DFT results

| crystal | space group | theory | K_0 [GPa] |
|---|---|---|---|
| GaAg5Pd6 | Immm | r²SCAN | 138 |
| Al18Co8FeMn9 | C2/m | r²SCAN | 122 |
| ZrCrKS4 | P2/m | r2SCAN+rVV10 | 39 |
| Cu2SiSeS2 | Imm2 | r²SCAN | 82 |
| Al2Zn5S8 | C2 | r²SCAN | 64 |
| Ga2Co3Ge2 | R-3m | r2SCAN+rVV10 | 176 |
| Bi2La5O12 | C2/m | r²SCAN | 121 |
| Al3MnHf2 | R-3m | r²SCAN | 121 |
| InTaSe2 | P-6m2 | r²SCAN | 49 |
| SnNiY | Pnma | r2SCAN+rVV10 | 101 |
| GaMgAgTe3 | I-42d | r2SCAN+rVV10 | 45 |
| Al3Ir | P63/mmc | r²SCAN | 165 |
| Hf3MgN4 | I4/mmm | r²SCAN | 255 |
| Sc5SeS4 | R-3m | r²SCAN | 102 |
| Ta3ZrB4 | Pmm2 | r²SCAN | 262 |
| AuSO4 | Pbca | r2SCAN+rVV10 | 25 |
| OsSn | P213 | r²SCAN | 188 |
| Mo2BC | Cmcm | r²SCAN | 333 |
| Sn2Ca5 | Cccm | r²SCAN | 31 |
| Dy2Rh3Si | R-3m | r²SCAN | 157 |
| Mg(ClO3)2·2H2O | P21/c | r2SCAN+rVV10 | 26 |
| TlBaVO4 | Pnma | r2SCAN+rVV10 | 58 |
| BaZnOS | Cmcm | r2SCAN+rVV10 | 71 |
| Ga4Sb3As | I-42m | r2SCAN+rVV10 | 60 |
| HfLiGe | I4/mmm | r²SCAN | 83 |
| NiAsS3 | C2/m | r2SCAN+rVV10 | 40 |
| NbCoSr4O8 | Cmmm | r²SCAN | 141 |
| HfTeSe | P21/m | r2SCAN+D4 | 25 |
| TcNb2Hf | Immm | r²SCAN | 183 |
| Ti2ScN2 | C2/m | r²SCAN | 182 |
| MgSrP2O7 | P21/c | r²SCAN | 68 |
| NiZr3Ge2 | Pnma | r²SCAN | 136 |